Calculated properties

Cs3Rb2IrO6 [C2/m] was studied in r²SCAN, where its formation energy equals -1.28 eV per atom.